Computed values

- Au2Na5Ag (P-4m2): r2SCAN enthalpy of formation -0.17 eV atom⁻¹
- Ca1 Ga1 Nb1 Os1 (F4̄3m, #216): PBEsol lowest ω_opt(Γ) (< 0 if imaginary) 148.9 cm⁻¹, optical anisotropy Δn (n_e − n_o) 0.000
- Au1 H2 Li1 (R3̄m, #166), uniaxial strain ∥ [112̄0]: -1%: PBEsol average volume per atom 10.0 Å³ per atom
- L12 Ni₃In: SevenNet-0 (machine-learned potential) lowest ω_opt(Γ) (< 0 if imaginary) 109.4 cm⁻¹
- Ag4 Sc1 (I4/m, #87): PBEsol out-of-plane (c-axis) ρλ product 15.55 10⁻¹⁶ Ω m²
- Be1 S2 Zn1 (Pmc2₁, #26): PBEsol ε_s 8.2
- BeZn5SSe5 (Pm), at 0.5 GPa: r2SCAN unit cell dimension a 6.762 Å, unit-cell edge length b 3.908 Å, c 9.581 Å, ρ 5.004 g/cm3, mean NN distance 2.342 Å, shortest Be–X distance (X in the first shell) 2.160 Å
- Os1 Ru3 Se8 (R3̄, #148): PBEsol (remark: doubtful: the gap is so narrow that the bands may be crossed or inverted) calculated band gap 0.02 eV
- Na3LuBr6 (R3): r2SCAN (remark: without LO-TO splitting) ω_max(Γ) 173 cm⁻¹
- Ca2Pt3Zn (R-3m): revTPSS calculated band gap 0.00 eV
- C2 S1 Sc4 Zn1 (P6̄m2, #187): PBEsol lowest ω_opt(Γ) (< 0 if imaginary) 74.22 cm⁻¹
- O4 Ta1 Y1 (I4₁/amd, #141): PBEsol Debye characteristic temperature from elastic data 355.9 K
- BaMg2Cu2 (Fmmm): revTPSS density of electronic states g(E) within roughly 0.4 eV on either side of the Fermi level 0.570 states/eV per atom
- Au4 Sb1 Sn1 (C2/m, #12): r2SCAN average volume per atom 21.2 Å³ per atom
- ordered Hf₀.₅Zr₀.₅SeTe (P3̄m1, #164), -0.5% (0001) biaxial strain: LDA density of electronic states g(E) within roughly 0.2 eV on either side of the Fermi level 0.261 states/eV per atom
- Pb2SSe2Te (P3m1): rVV10 enthalpy of formation -0.14 eV atom⁻¹